Calculated properties

Cu1 Pd5 Ti2 (I4/mmm, No. 139), (001) biaxial strain, ε$_∥$ = -3.6%, ε$_⊥$ = 0
functional: EAM (force field)
energy relative to the unstrained structure: 40.40 meV atom⁻¹
avg. in-plane stress (+ = tension): -13.36 GPa

Ba3 Ga4 Si4 Sr1 (P-6m2, No. 187), uniaxial strain ∥ [0001]: -1.5%
functional: DFT (r2SCAN)
density of states within about 0.4 eV of the Fermi energy: 0.402 states/eV per atom
energy relative to the unstrained structure: 1.558 meV atom⁻¹
uniaxial stress (tension positive): -1.255 GPa

C1 Si7 (Pmm2, No. 25), uniaxial strain ∥ [010]: -1.2%
functional: Tersoff (force field)
average volume per atom: 16.9 Å³ per atom

Os1 V2 (P-3m1, No. 164)
functional: hybrid DFT (HSE06)
density of states within about 0.2 eV of the Fermi energy: 0.334 states/eV per atom
G$_{Hill}$: 154.9 GPa
VRH-averaged elastic modulus E: 396.0 GPa
c$_{11}$: 496.0 GPa
c$_{12}$: 181.3 GPa
c$_{13}$: 212.9 GPa